DFT results

3-cation-layer free-standing (111) slab of cubic P-43m ZrO2, clean surface, symmetry-constrained; r2SCAN+rVV10 (remark: the same calculation in HSE06 missed its lab check; keeps its phase only while its symmetry is held; the k-mesh can miss a band edge); ionisation energy (from the bulk band edge, face with the higher vacuum level) 7.64 eV; ionisation energy (from the bulk band edge, face with the lower vacuum level) 7.59 eV
Al-segregated Mo(001)/TiN(001) coincidence interface, solute coverage 1 atom per 0.79 nm², 8:9 coincidence cell, 45° rotation, TiN strained -0.7% and -0.7%; RPBE (remark: the same calculation in r2SCAN missed its lab check; an idealized interface, with no sites tried inside the TiN); Rice-Wang change in the work of separation per solute atom (negative if embrittling) (solute on the Mo fracture surface) -0.09 eV
bare (100) face of TiN, reaction [C2H3O2]* + MoO2Cl2 → Cl* + [C2H3O2]MoO2Cl* at a full inhibitor layer of acetic acid (bound by AcOH → C2H3O2* + ½ H2; 5.6 per nm²), 1.78 nm² of surface per supercell; optB88-vdW//r2SCAN+rVV10 (remark: not checked against measurements; in the adsorbed product the ligand only bridges to the surface); reaction energy (from the separated reactants to the adsorbed products) -0.05 eV
gas-phase ion-pair formation e⁻ + InMe2(NC4H8) → InMe2⁻ + NC4H8⁺ (rearranged) + e⁻, ligand: pyrrolidino; PBE0-D3(BJ)//ωB97X-D3(BJ) (remark: not checked against measurements); thermochemical threshold energy at 0 K 6.62 eV
HfZrO4 (Pc), vacancy of O, polar orthorhombic phase, Hf and Zr in alternate (001) planes, charge -1, spin 1/2, on the O site with 2 Hf and 2 Zr at a mean 2.19 Å, about C1 symmetry, nucleus: O with 2 Hf at 2.04 to 2.12 Å and 1 Zr at 2.15 Å, 4.39 Å from the atom with the most spin; PBEsol on HSE06 geometries; isotropic ¹⁷O hyperfine coupling a -5.79 MHz; axial ¹⁷O hyperfine coupling b (A∥ = a + 2b) -1.69 MHz; quadrupole coupling eQVzz/h of ¹⁷O 1.15 MHz; net spin on the atom (in its Voronoi cell) 0.024 electrons
S–Br pair (neutral atoms, isolated), head-on approach along the lowest potential curve found, at the stated c.m. energy; scalar-relativistic PBE0 (remark: not checked against measurements); distance of closest approach (at 1 eV) 1.683 Å; distance of closest approach (at 3 eV) 1.616 Å; distance of closest approach (at 10 eV) 1.470 Å; distance of closest approach (at 30 eV) 1.277 Å; distance of closest approach (at 100 eV) 1.013 Å; distance of closest approach (at 300 eV) 0.748 Å
dissociation of gaseous MnOF2⁺ into MnF2 and O⁺; ωB97M-V//ωB97X-D3(BJ) (remark: not checked against measurements; the double hybrid and the other functionals disagree; spin-contaminated); dissociation energy at 0 K 4.69 eV
Xe–Tl pair (neutral atoms, isolated), lowest-energy electronic solution found, vs. two non-interacting atoms; scalar-relativistic r2SCAN (remark: not checked against measurements); interaction energy (0.4 Å apart) 9229.4 eV; interaction energy (0.45 Å apart) 6486.4 eV; interaction energy (0.5 Å apart) 4718.9 eV; interaction energy (0.6 Å apart) 2653.1 eV; interaction energy (0.7 Å apart) 1547.4 eV; interaction energy (0.8 Å apart) 948.6 eV
Al at the coincidence interface of Cu(111) with Ta-terminated trigonal Ta2N(0001), substituting on the most compressed Cu site, one solute atom per 0.72 nm², matched at 13:9 surface cells, rotated by 13.9°, Ta2N strained by -1.2% and -1.2%; r²SCAN (remark: not checked against measurements; an idealized interface, with no sites tried inside the Ta2N); segregation energy from a substitutional site in bulk Cu (negative if bound) 0.21 eV
RhAl (rhodium aluminide) (Pm-3m, No. 221), interstitial aluminum; r2SCAN + transition-state theory with r2SCAN vibrations (remark: this method missed its lab check on diffusion in compounds; a lower path may exist); log10 of the defect's own diffusion coefficient in cm²/s at 300 °C -4.8
HMe-amd adsorbed on Ni-terminated δ-Ni2Si(100) (axes b < a < c), HMe-amd: N,N'-dimethylacetamidine; r2SCAN+rVV10//rev-vdW-DF2 (remark: the same calculation in rev-vdW-DF2 missed its lab check); adsorption energy (negative if bound) -2.24 eV; formation energy (against CH4(g), NH3(g) and H2(g)) 2.91 eV
amorphous oxide with a metal composition of In:Ga:Zn = 2:1:3, Ga atom (bonded to 5 O; to 4 O without the defect; 3.46 Å from the defect) at interstitial H (charge -1; as a hydroxyl; nearest metals Zn at 2.4 Å, Zn at 2.5 Å, In at 2.6 Å, In at 2.6 Å and In at 2.7 Å); HSE06 on r2SCAN geometries (remark: such values missed their lab check; a learned potential made the glass; metals trap two of the electrons, and in HSE06 such forms are almost never as stable as charge +1; includes a lasting rearrangement of the glass); quadrupole coupling C_Q of ⁷¹Ga 12.9 MHz
HfCp2Cl2 adsorbed on β-Si3N4(0001) with 6.0 F and 6.0 NH per nm², coverage 0.67 per nm², intact; RPBE-D3//r2SCAN+rVV10 (remark: not checked against measurements); adsorption energy (negative if bound) -0.66 eV
AlAu (P2_1/m, No. 11), interstitial gold, β = 92°; PBEsol + transition-state theory with r2SCAN vibrations (remark: the same calculation in r2SCAN missed its lab check on diffusion in compounds); log10 of the defect's own diffusion coefficient in cm²/s at 300 °C (across (001)) -10.2
Ta(NtBu)(NMe2)3 adsorbed on α-cristobalite SiO2(101) with 4.9 single silanols per nm², coverage 0.61 per nm², intact; RPBE-D3//r2SCAN+rVV10 (remark: the same calculation in r2SCAN+rVV10 missed its lab check; at best metastable, as a reacted form is lower in r2SCAN+rVV10); adsorption energy (negative if bound) -1.11 eV
the gas-phase reaction CH3CH2OH + Si(OH)3(Si(OH)3) → SiH(OH)3 + Si(OH)3(OCH2CH3), second reactant: a molecular model of an oxygen vacancy, which is an Si-Si bond; surface modeled: silica; ωB97M-V//ωB97X-D3(BJ) (remark: not checked against measurements); reaction enthalpy at 298 K -144.2 kJ/mol; Gibbs energy of reaction at 100 °C and 1 bar -148.4 kJ/mol; Gibbs energy of reaction at 200 °C and 1 bar -149.5 kJ/mol; Gibbs energy of reaction at 300 °C and 1 bar -150.7 kJ/mol; Gibbs energy of reaction at 400 °C and 1 bar -151.8 kJ/mol
AlEt2Cl adsorbed on bare Cu(111), molecular adsorption, coverage 1.14 nm⁻²; rev-vdW-DF2 (remark: the same calculation in r2SCAN+rVV10 missed its lab check; counts from the monomer, though the vapour can be largely dimers); adsorption energy (negative if bound) -1.24 eV
atom of bromine bound to the Si termination of TiSi(210) (axes chosen so that b < c < a); rev-vdW-DF2; shortest bond from adsorbate Br to surface Ti 2.41 Å
H-containing amorphous SiBCN (8 at.% H, simulated as Si28B24N54C8H10), reaction Si-N + NH3 → Si-NH2 + H-N of one molecule with one Si-N bond, a single typical 1.75 Å bond between the attacked Si (bound to 4 N) and the leaving N (bound to 3 Si, angles to the bond 99° and 125°); PBE0-D3(BJ) on r2SCAN+rVV10 geometries (remark: not checked against measurements; the glass is a bond-switching model; this glass's gap and easiest reactions may be those of defects); energy of the molecule beside the bond before it reacts (relative to the free gas and the empty glass) -0.62 eV
P–Bi pair (neutral atoms, isolated), lowest-energy electronic solution found, vs. two non-interacting atoms; scalar-relativistic PBE0 (remark: not checked against measurements; lacks spin-orbit coupling, which matters here); interaction energy (1.6 Å apart) 10.47 eV; interaction energy (1.8 Å apart) 1.730 eV; interaction energy (2 Å apart) -1.921 eV; interaction energy (2.2 Å apart) -3.002 eV
ZrO2:Al (Pca2₁, Al on 6.25% of cation sites, 1.56% of O sites vacant for charge balance), dopants filling adjacent (010) cation planes in turn, σ = 0, Zr30Al2O63 supercell; LDA (remark: not checked against measurements); lattice constant a 5.201 Å; lattice constant b 5.006 Å; lattice constant c 5.033 Å
the gas-phase protolysis WO2Cl2 + HI → WO2ClI + HCl; ωB97X-D3(BJ); reaction entropy at 298 K and 1 bar 4.1 J/(mol K); zero-point contribution to the reaction enthalpy 2.0 kJ/mol
native oxide of Co metal (wurtzite CoO(0001) model, 5.7 bridging OH groups per nm²), MoF6 adsorbed, 1.40 nm² of surface per supercell; HSE06-D3(BJ)//r2SCAN+rVV10 (remark: not checked against measurements; includes a rearrangement of the surface); molecular adsorption energy (negative if bound) -3.11 eV
rutile cell of 8 TiO2 formula units with substitution of 1 Ga for Ti and 1 Cl for O, energetically most favorable arrangement found, stress-free monoclinic cell (Cm), referred to ideal rutile axes with a ≤ b; PBEsol on r2SCAN+rVV10 geometries (remark: not checked against measurements); mean Born effective charge of O along a -2.72 e; mean Born effective charge of O along b -2.72 e; mean Born effective charge of O along c -3.36 e; mean Born effective charge of Cl along a -1.32 e; mean Born effective charge of Cl along b -1.32 e; mean Born effective charge of Cl along c -1.34 e
low-density a-InGaZnO4 (ρ = 4.75 g/cm³), 11 O atoms (those within 4 Å of the defect) at interstitial H (charge -1; as H on metal; nearest metals In at 1.8 Å, Ga at 3.0 Å, Ga at 3.0 Å, In at 3.0 Å and Zn at 3.1 Å); r²SCAN (remark: not checked against measurements; a learned potential made the glass; usually not the lowest form at this charge; without the cell's charged background, about 0.2 eV higher per unit of positive charge); mean initial-state O 1s binding-energy shift (relative to the same atoms without the defect) -0.23 eV
Ti5Si3 (pentatitanium trisilicide) (P6_3/mcm, No. 193), gold diffusing by the vacancy mechanism, substituting for Ti, as a complex with a vacant Ti site; r²SCAN; magnetic moment of Au (in the lowest state) 0.0 μB; relaxation volume (in the lowest state) -6.1 Å³; shortest Au-Si distance (in the lowest state) 2.56 Å; shortest Au-Ti distance (in the lowest state) 3.02 Å
threefold-coordinated Si site (two Si neighbors, one O neighbor) with H added to its dangling bond near the Al2O3/Si(001) boundary, depth 0.6 Å in the Si, lower (001) face against Al2O3, interface 2; HISS (remark: one site in one model; a lower structure may be missing; the same calculation in HSE06 missed its lab check); binding energy (positive if bound) relative to a free H atom (charge 0 before and after) 3.57 eV; binding energy (positive if bound) relative to a free H atom (Fermi level at the VBM of Si) 3.17 eV; binding energy (positive if bound) relative to a free H atom (Fermi level at mid-gap of Si) 3.57 eV; binding energy (positive if bound) relative to a free H atom (Fermi level at the CBM of Si) 2.94 eV
CH3CH(CH2)OH adsorbed on the Ru (0001) facet; rev-vdW-DF2; shortest bond from adsorbate C to surface Ru 2.18 Å; shortest bond from adsorbate H to surface Ru 1.97 Å; shortest bond from adsorbate O to surface Ru 2.20 Å; C-H bond length within the adsorbate 1.16 Å; C-C bond length within the adsorbate 1.52 Å; C-O bond length within the adsorbate 1.47 Å
one Rh atom on free-standing graphene with a six-atom hole (one ring) whose 6 rim atoms are replaced by N, where it lands; r2SCAN+rVV10; Bader charge of Rh 0.68 e; Hirshfeld moment of Rh 0.00 μB; net spin moment 0 μB; shortest Rh-N distance 1.99 Å
amorphous Ga-Zn-O with Ga:Zn = 2:1, Ga atom (with a share of the trapped electrons; neighbours O at 1.94, 1.94 and 2.23 Å; H at 1.76 Å; nearest metal Ga at 2.50 Å; 1.74 Å from the defect) at an O vacancy holding one H (charge -1; as H on metal; the missing O was bonded to 2 Ga and 2 Zn; nearest metals Ga at 1.1 Å, Ga at 1.7 Å, Zn at 2.5 Å, Ga at 3.2 Å and Zn at 3.4 Å); r²SCAN (remark: not checked against measurements; a learned potential made the glass; metals trap two of the electrons, and in HSE06 such forms are almost never as stable as charge +1; includes a lasting rearrangement of the glass; without the cell's charged background, about 0.2 eV higher per unit of positive charge; with the core hole its sign may differ); initial-state Ga 1s binding-energy shift (relative to its element's mean in the defect-free film) 0.17 eV; initial-state Ga 1s binding-energy shift (relative to the same atom without the defect) 0.35 eV
the reaction MoO2(CH3)Br* + H* → MoO2Br* + CH4* on Mo(111); rev-vdW-DF2; Mo-C distance in the transition state (breaking bond) 2.34 Å; C-H distance in the transition state (forming bond) 1.59 Å; magnitude of the transition state's imaginary frequency (rigid slab) 1020 cm-1; net Bader charge on the adsorbate in the transition state -1.94 e; zero-point correction to the forward barrier 0.02 eV
polar orthorhombic (Pca21) HfO2 with In on 6.25% of the cation sites and compensating vacancies on 1.56% of the O sites, zero pressure, one Hf30In2O63 SQS; PBEsol; mean static permittivity (at fixed strain) 22.0; static permittivity along the long axis a (at fixed strain) 19.5; static permittivity along b (at fixed strain) 23.8; static permittivity along the polar axis c (at fixed strain) 22.6